crystal, space group, system, method, remark, result
NaBeP, P4/nmm, "(100) surface, 11.2 Å film", HSE06, -, E_vac − E_VBM 4.01 eV
monoclinic Sc₅SiSe₃S, Cm, -, HSE12s, -, atomic volume 19.7 Å³ per atom
hexagonal Ca₂Cu₃Zn(10-10) slab, P6₃/mmc, 9.2 Å film, r2SCAN, doubtful, density of states within about 0.2 eV of the Fermi energy 0.516 states/eV per atom
tetragonal Co₂AuSe₄, I4₁/amd, -, HSEsol, -, density of states within about 0.4 eV of the Fermi energy 0.292 states/eV per atom
hexagonal BaAlGe, P6₃/mmc, "neutral Baᵢ center, 48-atom cell", vdW-DF3-opt2, -, density of states within about 0.4 eV of the Fermi energy 0.437 states/eV per atom
monoclinic Tl₂ZrCl₄Br₂, C2/m, -, GLLB-SC, -, directional harmonic mean hole mass ⟨1/mh*⟩⁻¹ 1.835 m_0
cubic PdIn, Pm-3m, -, SevenNet-l3i5 (machine-learned potential), -, incompressibility 115 GPa
In2Al2P3As, Fmm2, "Si substituting for Al, 1 in 8", HSE06, -, calculated largest gap near EF 1.768 eV; calculated electronic gap between occupied and empty levels 0.000 eV
monoclinic ordered Hf₀.₈₇₅Zr₀.₁₂₅Si, Cm, -, r2SCAN, -, density of states within about 0.4 eV of the Fermi energy 0.256 states/eV per atom; enthalpy of mixing ΔH_mix from the Pnma end members HfSi and ZrSi 0.637 meV atom⁻¹
CrRuIrGa, -, "slab model of the (110) surface, about 10 Å thick, with Mn for the outermost Cr", r2SCAN, doubtful, workfunction 4.61 eV
monoclinic Mg₇In₂Ga₂, C2/m, -, PBEsol, -, atomic volume 21.6 Å³ per atom
ScIn2AlN4, Amm2, -, HSE06, -, calculated largest gap near EF 2.341 eV; calculated electronic gap between occupied and empty levels 2.341 eV